Simulation summary

MACE-MPA-0 (machine-learned potential) predicts that Ni3RuPt2 in C2/m has a G_H of 103.1 GPa, a VRH Young's modulus of 269.2 GPa and a ν_H of 0.305. MACE-MPA-0 (machine-learned potential) predicts that Pb2SSe in Pmn21 has a G_H of 19.18 GPa, a VRH Young's modulus of 49.45 GPa, a ν_H of 0.289, a longitudinal wave velocity of the polycrystalline aggregate of 2.927 km s⁻¹, a v_t (polycrystal) of 1.595 km s⁻¹ and a θ_D^el of 172.5 K. PET-MAD-S 1.6+D3(BJ) (machine-learned potential) gives Y4Ga3AlN8 in Pm a G_H of 33.11 GPa, a VRH Young's modulus of 90.83 GPa, a highest zone-center phonon frequency of the computed cell of 754.2 cm-1, a ν_H of 0.372, a longitudinal wave velocity of the polycrystalline aggregate of 5.714 km s⁻¹ and a v_t (polycrystal) of 2.581 km s⁻¹. GFN1-xTB (tight binding) gives SnSiGe2 in P-4m2 a G_H of 27.28 GPa, a VRH Young's modulus of 72.73 GPa and a ΔH_mix relative to SnGe (F-43m) and SiGe (F-43m) of -32.09 meV atom⁻¹. PET-OMAD-S (machine-learned potential) predicts that Si7C3Ge4 in Imm2 has a G_H of 62.15 GPa, a VRH Young's modulus of 158.6 GPa, a ν_H of 0.276 and a H_V (empirical estimate) of 9.384 GPa. EAM (force field) gives TiMoCo in Ima2 a G_H of 76.05 GPa, a VRH Young's modulus of 200.3 GPa, a ν_H of 0.317, a longitudinal wave velocity of the polycrystalline aggregate of 6.125 km s⁻¹, a v_t (polycrystal) of 3.170 km s⁻¹ and a θ_D^el of 430.0 K. PET-OMAD-S (machine-learned potential) predicts that Sr3Ca3Au2ZnHg in Amm2 has a G_H of 14.33 GPa, a VRH Young's modulus of 37.35 GPa, a highest zone-center phonon frequency of the computed cell of 162.2 cm-1, a ΔH_mix relative to Sr3Ca3Au2Hg2 (Amm2) and Sr3Ca3Au2Zn2 (Amm2) of 0.673 meV atom⁻¹, a ν_H of 0.303 and a longitudinal wave velocity of the polycrystalline aggregate of 2.959 km s⁻¹. MACE-MPA-0 (machine-learned potential) predicts that Ba2PbAs2 in Cmc2_1 has a G_H of 14.37 GPa and a VRH Young's modulus of 37.38 GPa. PET-OMAD-S (machine-learned potential) predicts that Hf3CN2 in I4/mmm has a G_H of 167.4 GPa, a VRH Young's modulus of 411.0 GPa, an elastic constant C11 of 466.7 GPa, an elastic constant C12 of 193.0 GPa, an elastic constant C13 of 101.1 GPa and an elastic constant C33 of 540.9 GPa. SevenNet-0 (machine-learned potential) gives TiTaO4 in P2_1/c a G_H of 74.06 GPa, a VRH Young's modulus of 197.5 GPa, a highest zone-center phonon frequency of the computed cell of 671.7 cm-1, a ν_H of 0.333, a longitudinal wave velocity of the polycrystalline aggregate of 6.495 km s⁻¹ and a v_t (polycrystal) of 3.248 km s⁻¹. SevenNet-l3i5+D3(BJ) (machine-learned potential) gives BiSb5Se2Te7 in Cm a G_H of 15.59 GPa, a VRH Young's modulus of 40.80 GPa and a ν_H of 0.309. r2SCAN predicts that alpha-CsCl in Pm-3m has a G_H of 11.09 GPa, a VRH Young's modulus of 27.72 GPa, an elastic constant C11 of 37.21 GPa, an elastic constant C12 of 9.02 GPa, an elastic constant C44 of 9.45 GPa and a ν_H of 0.249. Experimentally, it has a shear modulus of 10 GPa (cubic, 293 K, polycrystal average from single-crystal data), a Young's modulus of 25 GPa (cubic, polycrystal, 293 K), a C11 of 36.44 GPa (single crystal, 298 K), a C12 of 9 GPa (CsCl type, 298 K), a C44 of 8.04 GPa (CsCl type, single crystal, 298 K, adiabatic) and a Poisson's ratio of 0.265 (CsCl type, 286 K, Hill average from single-crystal constants, ultrasonic pulse). EAM (force field) gives Pt5Au3 in I4/mmm a G_H of 46.66 GPa, a VRH Young's modulus of 126.3 GPa, a highest zone-center phonon frequency of the computed cell of 156.4 cm-1, a mixing enthalpy (reference states: Pt and Au, both in space group Fm-3m) of 79.70 meV atom⁻¹, a ν_H of 0.353 and a longitudinal wave velocity of the polycrystalline aggregate of 3.243 km s⁻¹. optB88-vdW gives AlIn3N4 in P-43m a G_H of 58.66 GPa, a VRH Young's modulus of 153.1 GPa, a ΔH_mix relative to AlN (F-43m) and InN (F-43m) of 43.42 meV atom⁻¹, a ν_H of 0.304, a H_V (empirical estimate) of 8.858 GPa and a longitudinal wave velocity of the polycrystalline aggregate of 5.893 km s⁻¹. PET-OMat-S (machine-learned potential) predicts that W2MoSi4Ge2 in C2 has a G_H of 114.3 GPa, a VRH Young's modulus of 285.9 GPa, a ν_H of 0.251, a longitudinal wave velocity of the polycrystalline aggregate of 6.054 km s⁻¹, a v_t (polycrystal) of 3.491 km s⁻¹ and a θ_D^el of 476.7 K. SevenNet-0 (machine-learned potential) predicts that MgZnGe2O6 in R3 has a G_H of 65.90 GPa, a VRH Young's modulus of 174.3 GPa, an elastic constant C11 of 316.7 GPa, an elastic constant C12 of 140.4 GPa, an elastic constant C13 of 85.06 GPa and an elastic constant C33 of 246.6 GPa.